First-principles data

1. surface reaction MoOCl3_ads → MoCl3_ads + O_ads on Mo(110) with 10.7 × 10¹⁴ cm⁻² of preadsorbed NH, 1.12 nm² cell: optB88-vdW//rev-vdW-DF2 (remark: the same calculation in rev-vdW-DF2 missed its lab check on clean surfaces' barriers; the layer rearranges into a higher form than its reference, and a lower one may exist; further bonds break past the saddle) apparent activation energy relative to the gas-phase reactant -1.64 eV, ΔEa,app (covered − clean), with gas-phase reference states 3.11 eV
2. elementary step TaI* → Ta* + I* on the Al-terminated Al3Ta(110) surface bearing 17.2 pre-adsorbed Al per nm², 1.4 nm² cell: RPBE//rev-vdW-DF2 (remark: the barrier may be far too high, as the path may not begin at the reactant's lowest pose; the surface itself rearranges; only an estimate, as no saddle converged; the top lies below the separated reactants or products) ΔEa,app (covered − clean), with gas-phase reference states -0.11 eV